Simulation summary

compound  symmetry  system  functional  remark  result  expt.
Ba2GeAs2  P21/c  -  r2SCAN  -  density 5.18 g/cm³; energy above competing phases -15 meV/atom; cohesive energy 3.83 eV/atom  -
ThNbSi3  P63/mmc  -  Eliashberg theory (on r2SCAN's linear response, with PBEsol's spin-orbit correction)  -  Sommerfeld coefficient γ in r2SCAN, with any correction for spin-orbit coupling 4.58 mJ/(mol K²); superconducting temperature by anisotropic Eliashberg theory in r2SCAN, with any correction for spin-orbit coupling 0.0 K; electron-phonon coupling λ 0.26; superconducting temperature by isotropic Eliashberg theory 0.0 K; product of λ and the phonons' mean square energy in r2SCAN, with any correction for spin-orbit coupling 213 meV²; logarithmic mean energy of the phonons that couple in r2SCAN, with any correction for spin-orbit coupling 21.3 meV  -
Pb3O4  Pbam  -  Boltzmann equation in r2SCAN  -  share of the lattice thermal conductivity that is tunnelling between modes at 300 K by the Boltzmann equation in r2SCAN 15.48 %; ratio of the lattice thermal conductivity in r2SCAN at 300 K in the best direction to that in the worst 2.33; lattice thermal conductivity in r2SCAN at 300 K in the worst direction 1.28 W/(m K); mean width of the phonons, as a share of their frequency, in r2SCAN at 300 K 6.5 %; mean lattice thermal conductivity at 300 K by the Boltzmann equation in r2SCAN 1.92 W/(m K)  -
LiSrN  P42/mmc  -  B3LYP  -  formation energy -0.63 eV/atom  -
ZnPdF6  R-3  -  the Bethe-Salpeter equation for an X-ray absorption spectrum (on r2SCAN's bands)  -  cross-section at the first peak of the F K edge by the Bethe-Salpeter equation 1.90 Mb  -
Ge2Te3  P-31m  -  r2SCAN+U+rVV10  -  volume 29.5 Å³/atom  -
La3InTe2  Immm  temperature: 300, mass of: In, mass: 127.6  Boltzmann equation in the hybrid HSE06, with In's mass set to 127.6  -  mean width of the phonons, as a share of their frequency, at 300 K by the Boltzmann equation in HSE06, with one element's mass changed 0.57 %; share of the lattice thermal conductivity that is tunnelling between modes at 300 K by the Boltzmann equation in HSE06, with one element's mass changed 1.39 %; share of the heat-carrying phonons' scattering that is by four-phonon collisions at 300 K by the Boltzmann equation in HSE06, with one element's mass changed 11.1 %; free path beyond which half of the heat is carried at 300 K by the Boltzmann equation in HSE06, with one element's mass changed 42.0 nm  -
Ta5N6  P63/mcm  (10-12) slab  r2SCAN  -  work function 3.36 eV  -
CsPd2Sb  P63/mmc  -  r2SCAN+rVV10  -  ratio of the second-greatest to the greatest of the three principal plasma energies 1; share of sunlight that a flat surface absorbs 51 %; transmittance of daylight through a film 10 nm thick 60 %; plasmonic quality −ε1/ε2 at 633 nm 0.00; reflectance at 633 nm 40 %; contrast of the reflectance between polarisations at 633 nm 25 points  -
BaGa2Se4  Cccm  -  HSE06  -  calculated least direct gap 2.98 eV; density 4.75 g/cm³; energy above competing phases -43 meV/atom  density = 4.78 g/cm³ (SrAl2Se4 type, directly measured density)
ZnBe2Se3  Cc  -  r2SCAN+rVV10  -  bulk modulus 76 GPa  -
Mn5Ga2Si  I4/mmm  (1 1 6) slab  r2SCAN  -  work function 4.43 eV  -
Sr2Cu3O4Cl2  I4/mmm  -  r2SCAN  -  density 4.40 g/cm³; energy above competing phases 23 meV/atom; cohesive energy 4.43 eV/atom  -
RbBiS2  R-3m  (10-14) surface  r2SCAN+rVV10  -  surface energy 0.32 J/m2  -
SrMg4Pd  Pmma  (1 0 1) slab  r2SCAN  -  surface energy 0.73 J/m2  -
Bi3(TeO6)(BO3)  P63  gap: own  MPB, on r2SCAN  -  shortest wavelength at which a waveguide's dispersion is anomalous 745 nm  -
Ac5Pt2O12  C2/m  -  r2SCAN  the magnetic order is undecided  largest atomic moment 0.17 μB; magnetisation 0.04 T; lead of parallel spins over the best other order 0.0 meV per magnetic atom  -
HgCl2  Pnma  (3 1 0) slab  r2SCAN+rVV10  -  surface energy 0.18 J/m2  -
Li2Cu7Ga3  I4/mmm  -  anisotropic Eliashberg theory in r2SCAN  -  superconducting temperature by anisotropic Eliashberg theory in r2SCAN 0.1 K  -
Sr3Si2As4  C2/c  -  r2SCAN+rVV10  -  lattice thermal conductivity along a at 300 K by the Boltzmann equation in r2SCAN 3.70 W/(m K); lattice thermal conductivity along b at 300 K by the Boltzmann equation in r2SCAN 3.09 W/(m K); lattice thermal conductivity along c at 300 K by the Boltzmann equation in r2SCAN 3.65 W/(m K); free path beyond which half of the heat is carried at 300 K by the Boltzmann equation in r2SCAN 33.4 nm; mean lattice thermal conductivity with one isotope of each element at 300 K by the Boltzmann equation in r2SCAN 3.66 W/(m K); share of the heat-carrying phonons' scattering that is by four-phonon collisions at 300 K by the Boltzmann equation in r2SCAN 7.0 %  -
ZnMnTi2O6  R3  (0001) slab  r2SCAN  -  surface energy 0.81 J/m2  -
Ruddlesden–Popper Sr3Ti2O7  I4/mmm  -  r2SCANh  -  calculated band gap 3.21 eV  band gap = 3.2 eV (layered perovskite)
NaAgGa2O4  P-3m1  temperature: 300  r2SCAN  -  lattice thermal conductivity along c at 300 K by the Boltzmann equation in r2SCAN 7.33 W/(m K)  -
Na3Cu3P2  R-3m  -  r2SCAN  -  lattice thermal conductivity along a at 300 K by the Boltzmann equation in r2SCAN 1.55 W/(m K); lattice thermal conductivity along b at 300 K by the Boltzmann equation in r2SCAN 1.55 W/(m K); lattice thermal conductivity along c at 300 K by the Boltzmann equation in r2SCAN 1.23 W/(m K); free path beyond which half of the heat is carried at 300 K by the Boltzmann equation in r2SCAN 10.3 nm; mean lattice thermal conductivity with one isotope of each element at 300 K by the Boltzmann equation in r2SCAN 1.45 W/(m K); share of the heat-carrying phonons' scattering that is by four-phonon collisions at 300 K by the Boltzmann equation in r2SCAN 22.5 %  -